Calculated properties

compound  space group  case  method  remark  result
2H-MoSe2  P63/mmc  H on Se's site, with the pure elements as reservoirs  r2SCAN+rVV10 with HSE06 band edges  not checked against measurements  formation energy with Fermi level in mid gap 2.55 eV; most stable charge with Fermi level in mid gap 0.00 e
Ru(0001), with a full layer of H in fcc hollows  -  S atom (bonded to 3 Ru of the surface) of adsorbed atomic S, coverage 0.99 per nm²  PBEsol ΔSCF on r2SCAN+rVV10 geometries  not checked against measurements  core-level S 2p3/2 binding-energy shift (relative to S bonded to 2 H in gaseous H2S, after adding the adsorbate-free surface's work function) -3.41 eV
bare Ir(111)  -  C atom (bonded to 3 H and S) of intact adsorbed MeSH, coverage 0.98 per nm²  r2SCAN ΔSCF on r2SCAN+rVV10 geometries  its lab check passed, but had no case like this  core-level C 1s binding energy (from the Fermi level, calibrated to one measured line) 284.82 eV
O interstitial in amorphous In₂O₃  -  at a site where it rests at charge 0 as a peroxide ion, with O bonded to In at 2.21 Å, In at 2.45 Å, In at 2.57 Å, and O bonded to In at 2.18 Å, In at 2.23 Å, Fermi level at the conduction band minimum, against ½O2  r2SCAN meta-GGA  a learned potential made the glass; not checked against measurements, and a related check on crystals missed; one site in one model  formation energy (charge 0) 0.12 eV; formation energy (charge -2) -0.65 eV